We ran HISS on an O vacancy with added S near the interface of amorphous SiO2 on amorphous InGaZnO4 (1.6 Å into the amorphous SiO2 from interface 1) (remark: one site in one model; a nearby site is lower; a lower state of another sort isn't counted; not checked against measurements) and found that its energy required to remove the S atom to a free neutral atom at fixed defect charge +1 is 4.41 eV.
We ran HISS on (V_N + S) near the interface of GaN(0001) with overlying Al2O3 (distance from interface 1 1.5 Å, within GaN, (0001) Ga-face in contact with Al2O3) (remark: one site in one model; the defect moves or rebonds away from this site; includes a wider rearrangement of the stack; a lower state of another sort isn't counted; not checked against measurements) and found that its E_bind(S) (relative to the isolated atom, εF at the VBM of GaN, positive if exothermic) is 0.59 eV.
We ran DFT (r2SCAN) on the Si dangling bond backed by N_2O, with added S, in the interface region of Si4O5N2 on a Si(001) substrate (4.1 Å into the a-Si4O5N2 from interface 1) (remark: one site in one model; the site was built around H, so may be tight; a lower structure may be missing; the passivant also bonds to other atoms; not checked against measurements) and found that its energy required to remove the S atom to a free neutral atom at fixed defect charge -1 is 3.41 eV, its dissociation energy to release a free S atom with the Fermi level at the VBM of Si (positive if bound) is 2.34 eV, its E_bind (isolated S atom reference, EF = EV + Eg/2 of Si, > 0 if bound) is 2.72 eV and its binding energy Eb with respect to a free S atom (EF at the Si CBM, Eb > 0 if bound) is 3.10 eV.